## dissociation of adsorbed SiBr₂Cl into SiBr₂* and Cl* on Si-terminated TaSi₂(10-12)
harmonic transition-state theory on r2SCAN+rVV10//rev-vdW-DF2 results
remark: the same calculation in rev-vdW-DF2 missed its lab check on barriers
log10 of the forward rate constant in s⁻¹ (200 °C): 11.4
log10 of the forward rate constant in s⁻¹ (300 °C): 11.6
log10 of the forward rate constant in s⁻¹ (400 °C): 11.7
log10 of the backward rate constant in s⁻¹ (300 °C, per site at unit coverages): 9.4

## Cu2O(100) with 5.6 bridging OH per nm² (a model of copper's native oxide), reaction O-H* + Si(nPr)(OMe)3 → O-Si(nPr)(OMe)2* + MeOH (Si(nPr)(OMe)3 = trimethoxy(propyl)silane), 1.43 nm² cell
HSE06-D3(BJ)//r2SCAN+rVV10 results
remark: not checked against measurements
reaction energy (from the separated reactants to the adsorbed products): -1.47 eV
reaction energy (from the separated reactants to the separated products): -0.94 eV
desorption energy of the gaseous product: 0.54 eV

## an extra Mo atom in amorphous silicon oxycarbide with 9% C and no H, charge +1, Fermi level at mid-gap, mean over cells' lowest sites
r2SCAN+rVV10 on r2SCAN geometries results
remark: not checked against measurements; the glass is a bond-switching model
solution energy (against bulk Mo): 3.89 eV
solution energy (against a free Mo atom): -2.10 eV

## gaseous ReO2Br⁻, doublet, anion of: bromodioxorhenium
ωB97X-D3(BJ) results
zero-point energy: 0.174 eV

## B19 RhMo
LAK results
remark: not checked against measurements; the lattice has imaginary phonons at 295 K in one or more functionals
ballistic conductance per area (across the (111) plane): 1.27 ×10¹⁵ S/m²
ballistic conductance per area (mean over all planes): 1.20 ×10¹⁵ S/m²

## model 2 of an amorphous SiO₂ film on amorphous InGaZnO₄, model's 12 Zn atoms bonded to four O in the amorphous InGaZnO4 in a stack
PBEsol on HSE06 geometries results
remark: atoms' shifts narrowly missed their lab check; one small model of the interface
mean initial-state Zn 2p binding-energy shift (relative to the mean line inside the amorphous InGaZnO4): 0.25 eV
lowest initial-state Zn 2p binding-energy shift (relative to the mean line inside the amorphous InGaZnO4): -0.07 eV
highest initial-state Zn 2p binding-energy shift (relative to the mean line inside the amorphous InGaZnO4): 0.53 eV

## otherwise H-covered Al0.25Ga0.75N(0001), reaction Mg(C5H5)2(g) + NH2* → NH(MgC5H5)* + C5H6(g) (exchange with a surface group; the two bonds swap partners) at a surface Ga atom, H on three top atoms in four, a neighbouring Ga bears H, 1.04 nm² cell
rev-vdW-DF2//r2SCAN+rVV10 results
remark: not checked against measurements; a higher saddle may lie on the way; one random arrangement of the alloy; the saddle covers only a later part of the step; the surface rearranged as it relaxed
activation barrier (from the start of the path): 1.94 eV
transition-state energy (relative to the separated reactants): 0.34 eV
reverse barrier (from the adsorbed products): 0.67 eV

## aqueous-phase reaction between CH₃C(O)OOH and GeH(OH)(SiH₃)₂ forming CH₃COOH and Ge(OH)₂(SiH₃)₂, pure water as a continuum only, non-dissociated solutes at 1 mol/L
LC-ωPBE-D3(BJ)/SMD//B3LYP-D4 results
remark: checked against only a few measurements
Gibbs energy of reaction at 25 °C: -377.2 kJ/mol

## SiMe3(NMe2) adsorbed on fluorinated α-Al2O3(0001), with 15.3 bridging F per nm², molecular adsorption, coverage 0.73 nm⁻²
rev-vdW-DF2//r2SCAN+rVV10 results
remark: not checked against measurements
adsorption energy (negative if bound): -0.42 eV

## a-InGaZnO₄ at a low density of 5.53 g/cm³, hydroxyl's O at interstitial H (charge +1)
LAK ΔSCF on r2SCAN geometries results
remark: a learned potential made the glass; some sites aren't minima in HSE06; some sites include a lasting rearrangement of the glass
scatter (1σ) of the core-level O 1s binding-energy shift (over 32 sites): 0.45 eV

## a 5-atom Ag cluster on α-cristobalite SiO2(101) with 4.9 single silanols per nm², lowest form found, unreacted with the surface
r2SCAN+rVV10 results
remark: this method missed its lab check; the flat form isn't level
binding energy per atom against isolated adatoms (positive if bound): 1.25 eV
energy per atom relative to the bulk metal: 1.51 eV
binding energy per atom against free atoms (positive if bound): 1.66 eV
energy to split into adsorbed clusters of 3 and 2 atoms: 1.51 eV

## orthorhombic Hf0.5Zr0.5O2 between TiN(111) electrodes with 5.6 more O per nm², Zr atom (bonded to 1 H at 1.91 Å and 7 O at 2.11 to 2.44 Å; bonded to the added H; 2.8 Å into the orthorhombic Hf0.5Zr0.5O2 from the electrode's outer plane that the polarization points away from) at interstitial H (2.2 Å into the orthorhombic Hf0.5Zr0.5O2 from the electrode's outer plane that the polarization points away from) in a stack
r2SCAN results
remark: one small model of the interface; the oxide has a head-to-head domain wall
Bader charge of Zr (ground state): 2.58 e